When K2HfReO6 (Fm-3m) is calculated with r2SCAN+rVV10, the bulk modulus B0 is 195 GPa.

We ran r2SCAN+U on iron dioxide (I4̄2d, tetragonal) and found that its shear modulus G is 18 GPa and its Young's modulus of elasticity is 42 GPa.

We ran DFT (r2SCAN) on a TbAl₂Ge₂(011̄2) slab (P3̄m1, trigonal) and found that its surface formation energy is 0.74 J/m2.

We ran DFT (r2SCAN) on Au₃In₂Ga (Cmcm, orthorhombic) and found that its mass density is 11.83 g/cm3, its formation energy with respect to competing phases is 9 meV per atom, its cohesive energy is 3.23 eV/atom and its electronic density of states at the Fermi level N(EF) is 0.33 per eV per atom.

We ran DFT-PBEsol on BiScTeO₆ (P2₁2₁2₁, orthorhombic) and found that its bulk modulus B0 is 127 GPa.

We ran DFT (r2SCAN) on Ga₃Rh₅O₁₂ (R3, rhombohedral) (temperature: 300) and found that its LTC in the direction of easiest heat flow at 300 K from the phonon Boltzmann equation at the r2SCAN level is 23.77 W/m·K, its average lattice thermal conductivity κL at 300 K without isotope scattering (Boltzmann transport equation, r2SCAN) is 23.27 W/m·K, its four-phonon contribution to the total scattering rate of heat-carrying phonons at 300 K (BTE, r2SCAN) is 3.1 %, its r2SCAN BTE mean free path Λ50 at 50% thermal conductivity accumulation at 300 K is 138.7 nm, its κL along a at 300 K (BTE, r2SCAN) is 22.87 W/m·K and its κph(300 K) parallel to b from the Peierls–Boltzmann equation at the r²SCAN level is 22.87 W/m·K.

When the (11-20) surface of YInAl (P63/mmc) is calculated with DFT (r2SCAN), the surface formation energy is 1.02 J/m2.

We ran r2SCAN+rVV10 on osmium disilicide (P4/mmm, tetragonal) and found that its heat of formation is -0.20 eV/atom. Experiment gives OsSi2 (Cmce) a formation enthalpy of -114.7 kJ/mol.